Compound & Symmetry & Functional & Result \\
\hline
Co$_9$Cu$_2$Pd & Immm & r2SCAN & mean interatomic distance between copper and its 12 nearest neighbouring atoms 2.510 Å \\
Ir$_2$Cu$_2$Pd & C2/m & r2SCAN & mean interatomic distance between copper and its 12 nearest neighbouring atoms 2.664 Å \\
CuAg$_3$In$_2$ & P1 & r2SCAN & mean interatomic distance between copper and its 12 nearest neighbouring atoms 2.931 Å \\
Cu$_3$Ni$_3$Sn$_2$ & Fmmm & r2SCAN & mean interatomic distance between copper and its 12 nearest neighbouring atoms 2.653 Å \\
Ni$_9$Cu$_2$Ag & C2/m & r2SCAN & mean interatomic distance between copper and its 12 nearest neighbouring atoms 2.548 Å; mean interatomic distance between silver and its 12 nearest neighbouring atoms 2.559 Å \\